Calculated properties

Cs3CdCl5 [I4/mcm], neutral Cd vacancy, 36-atom cell, from the pure elements by PET-OMat-S (machine-learned potential) => defect formation energy 4.62 eV